{"compound": "PtNiNb2Ge2", "space_group": "#14", "system": "(2,2) superlattice", "method": "r2SCAN", "average distance d_avg from Ni to the 4 nearest atoms [angstrom]": 2.382, "average distance d_avg from Pt to the 4 nearest atoms [angstrom]": 2.486}